Computed values

1. CaZnSi in P63/mmc, (11-20) surface, 4.2 Å film: hybrid DFT (HSE06) (remark: doubtful: this k-mesh is coarse for a metal) E_vac − E_CBM 2.83 eV
2. (010)-oriented Cu₂SiSe₃ surface in Imm2, 11.5 Å film: DFT (r2SCAN) E_vac − E_CBM 4.42 eV
3. (100)-oriented IrBiSe surface in P2₁/c, 12.7 Å film: DFT-LDA E_vac − E_CBM 4.50 eV
4. (010)-oriented YNbO₄ surface in P2/c, 5.4 Å film: DFT (r2SCAN) E_vac − E_CBM 2.89 eV